Computed values

Q: What does r2SCAN+rVV10 on rev-vdW-DF2 geometries give for an ordered monolayer of the carboxylic acid C12H22O2 (R-COOH → RCOO* + ½ H2, R = undec-10-enyl) on (111) face of bare aluminum (4.84 molecules/nm², 1 per cell) (remark: not checked against measurements)?
A: The bare-substrate work function is 4.21 eV.